Simulation summary

BeAl2SiN4 (I-42m) by HSE06 hybrid DFT → theoretical max. energy gap near E_F 4.687 eV, theoretical occupied-unoccupied gap 4.687 eV
SrMgAgAl2 (Imm2) by HSE06 hybrid DFT → density of states N(E) averaged over approximately E_F ± 0.2 eV 0.417 states/eV per atom
Hf2GaC (R-3m), (11-20) surface, 4.9 Å slab by rev-vdW-DF2 → work function φ 3.6 eV
NaFeP (P4/nmm), (101) surface, 6.5 Å slab by PET-OMat-S (machine-learned potential) → specific surface energy 1.0 J/m²